Computed values

wurtzite AlN (P63mc), Ga on Al's site next to Zn on Al's site, charge +1, spin 1, about Cs symmetry, nucleus: N with 3 Al at 1.87 to 1.91 Å and 1 Zn at 1.93 Å, 3.27 Å from the atom with the most spin, mean of 2 alike by hybrid DFT (HSE06) → principal ¹⁴N hyperfine value (smallest in size) -0.65 MHz, principal ¹⁴N hyperfine value (middle in size) -2.42 MHz, principal ¹⁴N hyperfine value (largest in size) 9.75 MHz, core-polarization part of the isotropic ¹⁴N hyperfine coupling -4.58 MHz